Calculated properties

HSE gives Li2InNiF8 (Cmmm) (at 9 GPa) a calculated bandgap energy of 3.35 eV.